| formula | symmetry | case | theory | remark | result |
|---|---|---|---|---|---|
| ZnCdTe2 | P-4m2, No. 115 | - | PBEsol | - | volume per atom 31 Å3/atom |
| Ga7P4Sb3 | Cm, No. 8 | +1.5% biaxial strain in the (001) plane | PET-MAD-S 1.6 (machine-learned potential) | - | volume per atom 24 Å3/atom |
| Ga2CS | P3m1 | - | LDA | without LO-TO splitting | highest phonon wavenumber at q = 0 (without LO–TO splitting) 642 1/cm |
| GaInPSb | P3m1, No. 156 | +4.5% shear strain between [1-100] and [11-20] | r2SCAN+D4 | - | density of electronic states g(E) within roughly 0.2 eV on either side of the Fermi level 0.136 states/eV per atom |
| IrHfSi | P-62m, No. 189 | - | PET-OMat-S (machine-learned potential) | - | E_f -1.1 eV/atom |
| GeSi2N4 | Pm, No. 6 | +0.5% uniaxial strain along [010] | PBE | - | length of lattice vector a 7.777 Å; b-axis lattice constant 2.999 Å; length of lattice vector c 7.808 Å; D_calc 3.879 g/cm^3; mean nearest-neighbor separation 1.758 Å; shortest Ge nearest-neighbour distance 1.823 Å |
| Sn2GeSiO8 | C2/m | - | rigid-ion Morse (force field) | without LO-TO splitting | highest phonon wavenumber at q = 0 (without LO–TO splitting) 929 1/cm |
| Ga5PSb4 | P4/mmm, No. 123 | at 4.5 GPa | LDA | - | volume per atom 19 Å3/atom |
| Al5Cu | P-3m1, No. 164 | -4.5% uniaxial strain along [0001], other dimensions held | PBEsol | without LO-TO splitting | highest phonon wavenumber at q = 0 (without LO–TO splitting) 374 1/cm |
| AlIn2ScO6 | R3, No. 146 | - | WC | - | computed bandgap energy 2.5 eV |
| LiMgP | Pnma, No. 62 | - | MACE-MPA-0 (machine-learned potential) | - | volume per atom 16 Å3/atom |
| MoZrSe2Te2 | Cm, No. 8 | - | PBE+D3(BJ) | - | volume per atom 24 Å3/atom |
| Mn2SeTe | C222, No. 21 | -2% uniaxial strain along [001] | MACE-MPA-0+D3(BJ) (machine-learned potential) | doubtful | volume per atom 28 Å3/atom |
| SnZr3Ba4O12 | P4/mmm, No. 123 | +2% biaxial strain in the (001) plane | PBEsol | - | strain energy per atom 11.83 meV per atom; average of the two in-plane principal stresses (tension taken as positive) 6.284 GPa |
| Ga2InScO6 | Cm, No. 8 | +3% biaxial strain in the (001) plane, other dimensions held | PBEsol | - | average of the two in-plane principal stresses (tension taken as positive) 8.884 GPa |
| MoWS2Se2 | - | 2D sheet, +3.2% biaxial strain in its plane | PBE | without LO-TO splitting | highest phonon wavenumber at q = 0 (without LO–TO splitting) 404 1/cm |